DFT results

According to r²SCAN on HSE06 geometries, the H–Ca complex (H_i–Ca_Al) in α-Al2O3 in R-3c (charge +2, spin 1, about C1 symmetry, nucleus: Ca with 6 O at 2.08 to 2.42 Å, part of the defect, 4.11 Å from the atom with the most spin) has a calcium-43 NQCC of 4.84 MHz and a spin density integrated over the atom's Voronoi cell of 0.028 electrons.